formula, symmetry, case, method, net spin moment [μB/atom], experimental value
cobalt barium iodide (CoBa2I6), C2/m, -, M08-SO, 0.33, -
Co-Pt-Ni compound CoPt2Ni, P2/m, "+2.4% biaxial strain in the (001) plane, other dimensions held", LAK, 0.87, -
Sc-Fe-Ru compound Sc4Fe3Ru, Im-3m, -, DFT-r2SCAN, 0.68, -
Ni3Co4Ge2, P-3m1, -, PBEsol+SOC, 0.50, -
iron silicide (Fe2Si), P-3m1, +0.5% biaxial strain in the (0001) plane, WC, 0.67, -
rubidium manganese iodide (Rb2MnI4), I4/mmm, -2.25% biaxial strain in the (001) plane, DFT (LDA), 0.00, -
Fe-Pt-Pd compound Fe2PtPd, P4/mmm, +1.6% biaxial strain in the (001) plane, HLE17, 1.72, -
L12 MnNi3, -, +1% uniaxial strain along [110], rVV10+SOC, 1.18, "unstrained MnNi3 (Cu3Au(L1_2) type, ordered, Pm-3m): saturation moment per atom = 1.1 μB (extrapolated to 0 K, highest reported value)"